{"formula": "Hf0.62Zr0.21La0.17O1.92 glass", "xc": "r²SCAN+rVV10", "remark": "a learned potential made the glass", "density [g/cm³]": 8.039, "elastic modulus [GPa]": 134, "average cation CN": 6.57, "bond length (mean) [Å]": 2.193, "E_form [eV/atom]": -3.73}
{"formula": "Se0.49Te0.45Ge0.06 glass", "xc": "r²SCAN+rVV10", "remark": "a learned potential made the glass", "density [g/cm³]": 5.040, "elastic modulus [GPa]": 16.7, "mean coordination number": 2.30, "bond length (mean) [Å]": 2.598, "E_form [eV/atom]": 0.0561}